[HSE06+SOC] tetragonal zinc silicate [I-42m, tetragonal], conduction-band electrons: thermoelectric power at 300 K and a carrier density of 1e+18 cm⁻³ = -369 μV K⁻¹, thermoelectric power at 300 K and a carrier density of 1e+19 cm⁻³ = -182 μV K⁻¹, thermoelectric power at 300 K and a carrier density of 1e+20 cm⁻³ = -53 μV K⁻¹